DFT results

Within r²SCAN, tetragonal ZrMnNiAl5 (space group I4mm, no. 107) is found to have a ⟨μ_spin(Mn)⟩ including induced moments of 3.22 μB.

Within r²SCAN, tetragonal Gd2MgO2Se2 (space group P4_2/nmc, no. 137) is found to have a ⟨μ_spin(Gd)⟩ including induced moments of 7 μB.

Within r²SCAN, monoclinic CrOSe (space group C2/m, no. 12) is found to have a ⟨μ_spin(Cr)⟩ including induced moments of 3 μB.

Within r²SCAN, rhombohedral CdReF6 (space group R-3, no. 148) is found to have a ⟨μ_spin(Re)⟩ including induced moments of 3 μB.

triclinic Mg7FeSi4O16 (space group P-1, no. 2) was studied in r2SCAN+U, where its ⟨μ_spin(Fe)⟩ including induced moments equals 4 μB.

Within r²SCAN, orthorhombic AgMnO2 (space group Cmcm, no. 63) is found to have a ⟨μ_spin(Mn)⟩ including induced moments of 3.93 μB.

Within r²SCAN, PdHfF6 (space group Fm-3m) is found to have a ⟨μ_spin(Pd)⟩ including induced moments of 2 μB.

h-thulium manganite was studied in r²SCAN, where its ⟨μ_spin(Mn)⟩ including induced moments equals 3.86 μB.

monoclinic FeTi(PO4)2 (space group P2_1/m, no. 11) was studied in r2SCAN+U, where its ⟨μ_spin(Fe)⟩ including induced moments equals 4 μB.

Within r²SCAN, YZrSn (space group P4/nmm) is found to have a ⟨μ_spin(Zr)⟩ including induced moments of 0.14 μB.

orthorhombic FrAcMnSe3 (space group Cmcm, no. 63) was studied in r²SCAN, where its ⟨μ_spin(Mn)⟩ including induced moments equals 4.94 μB.

orthorhombic perovskite scandium chromite was studied in r2SCAN+U, where its ⟨μ_spin(Cr)⟩ including induced moments equals 3 μB.

Within r2SCAN+U, monoclinic Ca2LaMoO6 (space group P2_1/c, no. 14) is found to have a ⟨μ_spin(Mo)⟩ including induced moments of 1 μB.

Within r2SCAN+rVV10, monoclinic Rb2RhCl4F2 (space group C2/m, no. 12) is found to have a ⟨μ_spin(Rh)⟩ including induced moments of 1 μB.

cubic Nb6PtSn (space group Pm-3, no. 200) was studied in r²SCAN, where its ⟨μ_spin(Nb)⟩ including induced moments equals 0.18 μB and its ⟨μ_spin(Pt)⟩ including induced moments equals 0.15 μB.

Ba4AgF10 (space group R-3m) was studied in r²SCAN, where its ⟨μ_spin(Ag)⟩ including induced moments equals 1 μB.

tetragonal Sr2TiRuO6 (space group P4/mmm, no. 123) was studied in r²SCAN, where its ⟨μ_spin(Ru)⟩ including induced moments equals 1.99 μB.

monoclinic RbNiPaTe4 (space group P2_1/m, no. 11) was studied in r²SCAN, where its ⟨μ_spin(Ni)⟩ including induced moments equals 0.26 μB.

Within r²SCAN, Ca2RhO4 (space group Cmmm) is found to have a ⟨μ_spin(Rh)⟩ including induced moments of 0.98 μB.

Within r²SCAN, rhombohedral Na4Rh3VS8 (space group R-3m, no. 166) is found to have a ⟨μ_spin(V)⟩ including induced moments of 2 μB.

Within r2SCAN+U, cubic MnSc2O4 (space group Fd-3m, no. 227) is found to have a ⟨μ_spin(Mn)⟩ including induced moments of 5 μB.

orthorhombic NiC6N2H4Br2 (space group Pmc2_1, no. 26) was studied in r2SCAN+rVV10, where its ⟨μ_spin(Ni)⟩ including induced moments equals 2 μB.

Within r²SCAN, hexagonal Ta6FeAs2 (space group P-62m, no. 189) (remark: With all its spins parallel, the crystal lies 0.99 meV per spin above this order in r2SCAN, which is far less than in the model. So its spins don't follow the model, and none of these values can be relied on) is found to have a ⟨μ_spin(Fe)⟩ including induced moments of 0.32 μB.

tetragonal GdBi2O4F (space group P4/mmm, no. 123) was studied in r²SCAN, where its ⟨μ_spin(Gd)⟩ including induced moments equals 7 μB.

DyFeC2 (space group Amm2) was studied in r²SCAN (remark: With all its spins parallel, the crystal lies 20 meV per spin above this order in r2SCAN, which is far more than in the model. So its spins don't follow the model, and none of these values can be relied on), where its ⟨μ_spin(Fe)⟩ including induced moments equals 1.78 μB.

Within r²SCAN, Ba3Gd2O7 (space group I4/mmm) is found to have a ⟨μ_spin(Gd)⟩ including induced moments of 5.99 μB.

Within r²SCAN, monoclinic Zn2FeTaO6 (space group P2_1/m, no. 11) is found to have a ⟨μ_spin(Fe)⟩ including induced moments of 4.89 μB.

triclinic Li3Cr2TiO6 (space group P-1, no. 2) was studied in r²SCAN, where its ⟨μ_spin(Cr)⟩ including induced moments equals 2.84 μB and its ⟨μ_spin(Ti)⟩ including induced moments equals 0.79 μB.

hexagonal TiVC2 (space group P6_3/mmc, no. 194) was studied in r²SCAN, where its ⟨μ_spin(V)⟩ including induced moments equals 0.62 μB.

RbEuF3 (space group R-3c) was studied in r2SCAN+U, where its ⟨μ_spin(Eu)⟩ including induced moments equals 6.99 μB.

Within r2SCAN+U, tetragonal GaCrSbO6 (space group P4_2nm, no. 102) is found to have a ⟨μ_spin(Cr)⟩ including induced moments of 2 μB.

tetragonal Pd2VAl (space group P4/mmm, no. 123) was studied in r²SCAN, where its ⟨μ_spin(V)⟩ including induced moments equals 2.37 μB.